First-principles data

[PBE] rhombohedral V2O3: net spin moment = 0.45 μB/atom
[PBE] MnP-type NiSi in Pnma: DOS within ~0.4 eV of E_F = 0.266 states/eV per atom
[PBE] CsCl-type AlNi, (110) surface plane, 10.1 Å thick layer (remark: doubtful: it includes the strain energy of another functional's geometry): γ_surf = 1.55 J/m2
[PBE] CoTa2 in I4/mcm, #140, (101) surface plane, 9.7 Å thick layer: DOS within ~0.2 eV of E_F = 1.093 states/eV per atom
[MACE-MPA-0 (machine-learned potential)] AuHO2 in Pmn21: formation energy from the elements = -0.43 eV atom⁻¹
[PBE] Al3Pt2 in P-3m1, #164, (0001) surface plane, 10.5 Å thick layer: DOS within ~0.2 eV of E_F = 0.186 states/eV per atom
[PET-MAD-S 1.6 (machine-learned potential)] ZrO2 in Pca21, #29, (100) surface plane, 7.9 Å thick layer (remark: doubtful: a label or description may not fit the structure that was computed): γ_surf = 1.42 J/m2; vs measured: ZrO2 (amorphous): mean surface energy 0.5 J/m² (surface in air, drop solution calorimetry)
[PBE] Ni3N in P6322, #182: formation energy from the elements = 0.04 eV atom⁻¹
[PET-OMat-S (machine-learned potential)] TaScGe2Te2 in P4mm, #99, Bi at the Ge position, 1 in every 8 substituted: substitutional energy = 1.15 eV
[PBE] TaNbMoSi6 in P2, neutral Nb vacancy, 36-atom cell: avg. 1NN radial relaxation around the defect (+ outward, − inward) = -0.089 angstrom, max. displacement of host atoms = 0.166 angstrom
[SevenNet-l3i5 (machine-learned potential)] PtIrSi2 in P21/m, #11, (010) surface plane, 7.2 Å thick layer: γ_surf = 1.41 J/m2
[PET-OMat-S (machine-learned potential)] orthorhombic Ni2Si, (001) surface plane, 14.0 Å thick layer: γ_surf = 2.12 J/m2
[PBE] GeBiSbTe4, sheet: lattice constant a = 4.324 angstrom, height difference Δz between the highest and lowest atoms = 10.96 angstrom
[rVV10] In3AlSe4 in P1, #1, 2D form, thickness of 2 layers (remark: doubtful): electron affinity = 4.23 eV
[HSE06@PBE] Mg2ZnO3 in P-3m1, neutral Zn-on-Mg antisite, 24-atom cell: computed largest energy gap near the Fermi level = 4.582 eV, computed HOMO-LUMO gap = 4.582 eV
[WC] Ga4In2N3As3 in P3m1, #156: DOS within ~0.4 eV of E_F = 0.129 states/eV per atom
[HSE06@PBE] PbSe, sheet: electron affinity = 3.11 eV
[LDA] omega-Zr in P6/mmm, #191: DOS within ~0.2 eV of E_F = 0.993 states/eV per atom
[MACE-MPA-0 (machine-learned potential)] L12 Cu3Au in Pm-3m, #221, (111) surface plane, 12.9 Å thick layer: γ_surf = 0.99 J/m2
[HSE06] Bi2Te3 in R-3m, #166, 2D form, thickness of 3 layers: ionization energy = 5.16 eV; vs measured: Bi2Te3 (R-3m): ionisation energy 5.3 eV (photoemission threshold)
[r2SCAN] Sn2AgIrHf2 in R3m, #160, vanadium at the Hf position (4-fold site), 1 in every 8 substituted (remark: doubtful): net spin magnetisation per cell = 1 μB, largest atomic spin magnetic moment = 1.877 μB
[LDA] MnSe in Fm-3m, (001) surface, 5.1 Å film: DOS within ~0.2 eV of E_F = 0.780 states/eV per atom, spin polarization P close to the Fermi level = -6.96 %, largest atomic spin magnetic moment = 3.645 μB
[r2SCAN] Hf3S4Se2 in Cm, #8, 2D form, layer number N = 1: hole effective mass (harmonic mean over directions) = 0.234 m₀
[PBEsol] Sm-type Li, Y at a substitutional site (site 1 of 2), 1 in every 48 substituted: DOS within ~0.4 eV of E_F = 0.515 states/eV per atom
[PBE] Ga3InS6 in R3, #146: v_t (polycrystal) = 2.309 km/s, Debye temperature from elastic constants = 286.5 K
[rev-vdW-DF2] MoSn2Ti2Se10 in C2, #5: V/N = 23.3 Å3/atom
[PBE] TiNiGe2, (110) film, about 10 Å thick (on the ordered crystal's own axes): DOS within ~0.2 eV of E_F = 0.655 states/eV per atom
[PBE] AlScO3 in R3c, #161, Mg at the Al position, 1 in every 8 substituted (remark: doubtful: it includes the strain energy of another functional's geometry): substitutional energy = 3.21 eV
[PBEsol] Li2TaNbO6 in R3, Mo substituting for Ta, 1 in 4: lattice constant a = 5.132 angstrom, lattice constant c = 13.77 angstrom, mean dopant–neighbour distance over the 6 closest atoms = 1.956 angstrom, ΔV/V (per-atom volumes) = -0.399 %
[PBE] Cu4OSe in P-43m, #215, (110) surface plane, 9.9 Å thick layer: work function Φ = 5.06 eV
[EAM (force field)] CuTa in R-3m, #166, (10-10) surface plane, 5.6 Å thick layer: γ_surf = 2.03 J/m2
[r2SCAN] Ni2CuAl in Pmm2, (110) surface, 6.2 Å film: DOS within ~0.2 eV of E_F = 0.720 states/eV per atom